AgIrF₅ [#15] was studied in r²SCAN, where its field gradient Vzz (Ir) equals -16.0 ×10²¹ V/m², its field gradient's asymmetry (Ir) equals 0.45, its quadrupole coupling size (Ir) equals 315 MHz and its highest NQR line (Ir) equals 163 MHz.